Computed values

- a single Ag adatom on Cu(111) under 3% of biaxial compression: transition-state theory on PBEsol with r²SCAN+rVV10's prefactor (remark: not checked against measurements; only a scale, as the barrier is under 3 kT) jump rate per path along the easiest diffusion direction at 25 °C 3.6e+11 s⁻¹, jump rate per path along the easiest diffusion direction at 100 °C 4.6e+11 s⁻¹, jump rate per path along the easiest diffusion direction at 250 °C 6e+11 s⁻¹, jump rate per path along the easiest diffusion direction at 400 °C 6.9e+11 s⁻¹
- single Na atom adsorbed on monolayer 1T-PtS2: transition-state theory on rev-vdW-DF2 with r²SCAN+rVV10's prefactor (remark: the same calculation in r2SCAN+rVV10 missed its lab check on barriers; only a scale, as the barrier is under 3 kT) jump rate per path along the easiest diffusion direction at 100 °C 2e+11 s⁻¹, jump rate per path along the easiest diffusion direction at 250 °C 4.1e+11 s⁻¹, jump rate per path along the easiest diffusion direction at 400 °C 6e+11 s⁻¹
- a single Al adatom on Ag(110): transition-state theory on PBEsol with r²SCAN+rVV10's prefactor (remark: the same calculation in r2SCAN+rVV10 missed its lab check on barriers) jump rate per path along the easiest diffusion direction at 25 °C 4.2e+08 s⁻¹, jump rate per path along the easiest diffusion direction at 100 °C 2.5e+09 s⁻¹, jump rate per path along the easiest diffusion direction at 250 °C 2e+10 s⁻¹, jump rate per path along the easiest diffusion direction at 400 °C 6.1e+10 s⁻¹
- a single Mo adatom on Al(111) with Si in a quarter of its top layer: transition-state theory on r²SCAN+rVV10 (remark: not checked against measurements; the adatom is metastable, as it's lower once it enters or rearranges the surface; the added element's arrangement is assumed) jump rate per path along the easiest diffusion direction at 25 °C 7.1e-07 s⁻¹, jump rate per path along the easiest diffusion direction at 100 °C 0.0050 s⁻¹, jump rate per path along the easiest diffusion direction at 250 °C 120 s⁻¹, jump rate per path along the easiest diffusion direction at 400 °C 33000 s⁻¹
- Si adatom on Mg(0001): transition-state theory on RPBE with r²SCAN+rVV10's prefactor (remark: the same calculation in r2SCAN+rVV10 missed its lab check on barriers; only a scale, as the barrier is under 3 kT) jump rate per path along the easiest diffusion direction at 400 °C 4.3e+11 s⁻¹
- single adsorbed sodium atom on bare (0001)-oriented theta-TaN terminated by its tantalum plane: transition-state theory on RPBE with rev-vdW-DF2's prefactor (remark: the same calculation in r2SCAN+rVV10 missed its lab check on barriers; only a scale, as the barrier is under 3 kT) jump rate per path along the easiest diffusion direction at 25 °C 7.6e+11 s⁻¹, jump rate per path along the easiest diffusion direction at 100 °C 9e+11 s⁻¹, jump rate per path along the easiest diffusion direction at 250 °C 1.1e+12 s⁻¹, jump rate per path along the easiest diffusion direction at 400 °C 1.2e+12 s⁻¹
- isolated Mg atom on a single WSe2 layer: transition-state theory on r²SCAN+rVV10 (remark: this method missed its lab check on barriers; only a scale, as the barrier is under 3 kT) jump rate per path along the easiest diffusion direction at 25 °C 9.2e+11 s⁻¹, jump rate per path along the easiest diffusion direction at 100 °C 1.2e+12 s⁻¹, jump rate per path along the easiest diffusion direction at 250 °C 1.7e+12 s⁻¹, jump rate per path along the easiest diffusion direction at 400 °C 2e+12 s⁻¹
- single Ta atom adsorbed on Ir(111) at a biaxial strain of −3%: transition-state theory on r²SCAN+rVV10 (remark: not checked against measurements) jump rate per path along the easiest diffusion direction at 25 °C 16000 s⁻¹, jump rate per path along the easiest diffusion direction at 100 °C 720000 s⁻¹, jump rate per path along the easiest diffusion direction at 250 °C 5.4e+07 s⁻¹, jump rate per path along the easiest diffusion direction at 400 °C 6e+08 s⁻¹
- isolated Na adatom on Cl-terminated Si(100)-(2×1) (one Cl per dimer atom): transition-state theory on HSE06//r²SCAN+rVV10 with r²SCAN+rVV10's prefactor (remark: the same calculation in r2SCAN+rVV10 missed its lab check on barriers; may depend on the cell and k-mesh) jump rate per path along the easiest diffusion direction at 25 °C 570 s⁻¹, jump rate per path along the easiest diffusion direction at 100 °C 46000 s⁻¹, jump rate per path along the easiest diffusion direction at 250 °C 6.8e+06 s⁻¹, jump rate per path along the easiest diffusion direction at 400 °C 1.1e+08 s⁻¹
- single W adatom on W(110) with 25% of the surface-layer atoms replaced by Cr: transition-state theory on RPBE with PBEsol's prefactor (remark: not checked against measurements; the slab's magnetism may be an artefact; the added element's arrangement is assumed) jump rate per path along the easiest diffusion direction at 25 °C 6.7e-12 s⁻¹, jump rate per path along the easiest diffusion direction at 100 °C 3.4e-07 s⁻¹, jump rate per path along the easiest diffusion direction at 250 °C 0.080 s⁻¹, jump rate per path along the easiest diffusion direction at 400 °C 75 s⁻¹
- Sb adatom on Mo(100): transition-state theory on r²SCAN+rVV10 with PBEsol's prefactor (remark: this method missed its lab check on barriers; the slab's magnetism may be an artefact) jump rate per path along the easiest diffusion direction at 25 °C 1.2e-08 s⁻¹, jump rate per path along the easiest diffusion direction at 100 °C 0.00016 s⁻¹, jump rate per path along the easiest diffusion direction at 250 °C 8.0 s⁻¹, jump rate per path along the easiest diffusion direction at 400 °C 3200 s⁻¹
- single Al atom adsorbed on Au(111) at a biaxial strain of −1.5%: transition-state theory on PBEsol with r²SCAN+rVV10's prefactor (remark: not checked against measurements; only a scale, as the barrier is under 3 kT) jump rate per path along the easiest diffusion direction at 250 °C 2.9e+11 s⁻¹, jump rate per path along the easiest diffusion direction at 400 °C 5.1e+11 s⁻¹
- a single Ag adatom on Fe(100): transition-state theory on r²SCAN+rVV10 with RPBE's prefactor (remark: this method missed its lab check on barriers) jump rate per path along the easiest diffusion direction at 25 °C 19000 s⁻¹, jump rate per path along the easiest diffusion direction at 100 °C 760000 s⁻¹, jump rate per path along the easiest diffusion direction at 250 °C 5.1e+07 s⁻¹, jump rate per path along the easiest diffusion direction at 400 °C 5.2e+08 s⁻¹
- single Pt atom adsorbed on the Rh(111) surface at a biaxial tensile strain of 3%: transition-state theory on r²SCAN+rVV10 with PBEsol's prefactor (remark: not checked against measurements; the slab's magnetism may be an artefact) jump rate per path along the easiest diffusion direction at 25 °C 2.2e+09 s⁻¹, jump rate per path along the easiest diffusion direction at 100 °C 8.6e+09 s⁻¹, jump rate per path along the easiest diffusion direction at 250 °C 4e+10 s⁻¹
- single O adatom on uncoated TiC(100): transition-state theory on rev-vdW-DF2 with r²SCAN+rVV10's prefactor (remark: the same calculation in r2SCAN+rVV10 missed its lab check on barriers) jump rate per path along the easiest diffusion direction at 25 °C 5.7e-10 s⁻¹, jump rate per path along the easiest diffusion direction at 100 °C 1.6e-05 s⁻¹, jump rate per path along the easiest diffusion direction at 250 °C 2.0 s⁻¹, jump rate per path along the easiest diffusion direction at 400 °C 1400 s⁻¹
- Al adatom on Hf(0001): transition-state theory on r²SCAN+rVV10 with PBEsol's prefactor (remark: this method missed its lab check on barriers; the slab's magnetism may be an artefact) jump rate per path along the easiest diffusion direction at 25 °C 4.5e+08 s⁻¹, jump rate per path along the easiest diffusion direction at 100 °C 2.9e+09 s⁻¹, jump rate per path along the easiest diffusion direction at 250 °C 2.4e+10 s⁻¹, jump rate per path along the easiest diffusion direction at 400 °C 7.7e+10 s⁻¹
- Ru monomer on a monolayer of Cu strained pseudomorphically to Pt(111): transition-state theory on PBEsol with r²SCAN+rVV10's prefactor (remark: not checked against measurements; the adatom is metastable, as it's lower once it enters or rearranges the surface; it's partly embedded in the top layer; functionals disagree on its spin; the added element's arrangement is assumed) jump rate per path along the easiest diffusion direction at 25 °C 150000 s⁻¹, jump rate per path along the easiest diffusion direction at 100 °C 4.5e+06 s⁻¹, jump rate per path along the easiest diffusion direction at 250 °C 2.2e+08 s⁻¹, jump rate per path along the easiest diffusion direction at 400 °C 1.9e+09 s⁻¹
- a single Ge adatom on monolayer 1T-ZrS2: transition-state theory on rev-vdW-DF2 with r²SCAN+rVV10's prefactor (remark: the same calculation in r2SCAN+rVV10 missed its lab check on barriers) jump rate per path along the easiest diffusion direction at 25 °C 11000 s⁻¹, jump rate per path along the easiest diffusion direction at 100 °C 540000 s⁻¹, jump rate per path along the easiest diffusion direction at 250 °C 4.8e+07 s⁻¹, jump rate per path along the easiest diffusion direction at 400 °C 5.8e+08 s⁻¹
- single Si atom adsorbed on monolayer 1T-SnS2: transition-state theory on r²SCAN+rVV10 (remark: this method missed its lab check on barriers; may depend on the cell and k-mesh) jump rate per path along the easiest diffusion direction at 25 °C 1.8e+07 s⁻¹, jump rate per path along the easiest diffusion direction at 100 °C 2.3e+08 s⁻¹, jump rate per path along the easiest diffusion direction at 250 °C 4.2e+09 s⁻¹, jump rate per path along the easiest diffusion direction at 400 °C 2.1e+10 s⁻¹
- isolated F atom adsorbed on the bare (10-10) facet of wurtzite ZnO: transition-state theory on r²SCAN+rVV10 (remark: this method missed its lab check on barriers; may depend on the cell and k-mesh) jump rate per path along the easiest diffusion direction at 25 °C 1.5e+06 s⁻¹, jump rate per path along the easiest diffusion direction at 100 °C 3.5e+07 s⁻¹, jump rate per path along the easiest diffusion direction at 250 °C 1.2e+09 s⁻¹, jump rate per path along the easiest diffusion direction at 400 °C 8.8e+09 s⁻¹
- a single Ti adatom on Nb(110): transition-state theory on r²SCAN+rVV10 (remark: this method missed its lab check on barriers; functionals disagree on its spin) jump rate per path along the easiest diffusion direction at 25 °C 1.5e+10 s⁻¹, jump rate per path along the easiest diffusion direction at 100 °C 3.9e+10 s⁻¹
- a single Ta adatom on Ti(0001) under 3% of biaxial compression: transition-state theory on PBEsol (remark: not checked against measurements; the program warned about an electronic state; the clean slab's structure differs between functionals) jump rate per path along the easiest diffusion direction at 25 °C 7.6e+09 s⁻¹, jump rate per path along the easiest diffusion direction at 100 °C 2e+10 s⁻¹
- a single Na adatom on graphene: transition-state theory on r²SCAN+rVV10 (remark: this method missed its lab check on barriers; only a scale, as the barrier is under 3 kT) jump rate per path along the easiest diffusion direction at 250 °C 7e+11 s⁻¹, jump rate per path along the easiest diffusion direction at 400 °C 1.2e+12 s⁻¹
- a single Pb adatom on bare AlN(10-10): transition-state theory on rev-vdW-DF2 with r²SCAN+rVV10's prefactor (remark: the same calculation in r2SCAN+rVV10 missed its lab check on barriers; assumes that the spin changes freely along the path) jump rate per path along the easiest diffusion direction at 25 °C 5.1e+08 s⁻¹, jump rate per path along the easiest diffusion direction at 100 °C 2.7e+09 s⁻¹, jump rate per path along the easiest diffusion direction at 250 °C 1.8e+10 s⁻¹, jump rate per path along the easiest diffusion direction at 400 °C 5.1e+10 s⁻¹